First-principles data

## K₃Pu₃TeS₈ (space group R3̄m)
r2SCAN+rVV10 results
electron mass (in the ab plane): 7.1 m_e

## Ag2GeTeS2 (space group Imm2)
r2SCAN+rVV10 results
electron mass (along a): 0.072 m_e
electron mass (along c): 0.16 m_e
electron mass (along b): 0.27 m_e

## Ce₃ScO₄Br₄ (space group Amm2)
r2SCAN+rVV10 shifted to the HSE06 gap results
refractive index at long wavelengths: 1.96
electronic permittivity: 3.83
refractive index at 589 nm: 1.99
birefringence at long wavelengths: 0.080
birefringence at 589 nm: 0.084
Abbe number: 43

## UCoGe (space group Pnma)
r2SCAN results
nearest neighbours (Co–Ge): 2.45 Å
nearest neighbours (U–Co): 2.84 Å

## Li₃AlSb₂ (space group Ibam), 121Sb Mössbauer spectrum
r2SCAN results
isomer shift against InSb (Sb): 0.99 mm/s
quadrupole coupling (Sb): 6.13 mm/s
field gradient Vzz (Sb): -14.0 ×10²¹ V/m²
field gradient's asymmetry (Sb): 0.19

## Zr₆C₂N (space group P4₂/mnm)
r2SCAN results
colour CIELAB (L*): 70
colour CIELAB (a*): 0.00
colour CIELAB (b*): 2
colour CIELAB (C*): 2

## Ca₂Pd₃ZnGe₄ (space group P4̄m2)
r2SCAN results
states at the Fermi level: 0.41 per eV per atom

## Li₂VBr₂Cl₂ (space group Cmmm)
r2SCAN+U shifted to the HSE06 gap results
onset of direct absorption at 1 per μm: 4.34 eV
computed onset above band gap: 0.02 eV
onset of direct absorption at 10 per μm: 5.64 eV
direct absorption at 589 nm: 0.00 per μm
efficiency of an ideal solar cell 0.5 μm thick by direct absorption: 0.0 %

## La₇Ir₂Sn₂ (space group Imm2)
r2SCAN results
nearest neighbours (La–Ir): 2.68 Å
nearest neighbours (La–Sn): 3.23 Å

## BiSnF₇ (space group P2₁/c)
r2SCAN results
mean electron mass: 1.00 m_e

## Cu3Ag17 (space group P1)
r2SCAN results
nearest neighbours (Cu–Cu): 2.62 Å
nearest neighbours (Cu–Ag): 2.69 Å
nearest neighbours (Ag–Ag): 2.75 Å

## AgMo₂SbO₈ (space group I4̄)
r2SCAN shifted to the HSE06 gap results
refractive index at 589 nm (across c): 2.69
refractive index at 589 nm (along c): 2.48

## Cs₂HgCl₂F₂ (space group I4/mmm)
r2SCAN+rVV10 results
energy of formation: -2.13 eV/atom

## YMg₇Zn₅ (space group Imm2)
r2SCAN results
colour CIELAB (L*): 90
colour CIELAB (a*): 0.00
colour CIELAB (b*): 0.00
colour CIELAB (C*): 0.00

## TiSi₂O₆ (space group C2/c)
r2SCAN results
elastic constant (C11): 199 GPa
elastic constant (C12): 70.8 GPa
elastic constant (C13): 54.5 GPa
elastic constant (C22): 202 GPa
elastic constant (C23): 74.8 GPa
elastic constant (C33): 229 GPa

## Ca₂Fe₂N₃ (space group C2/m)
HSE06 results
computed band gap: 1.40 eV